DFT (r2SCAN) run on FePt in C2/m finished: mean interband ε2 from 800 to 2500 nm = 34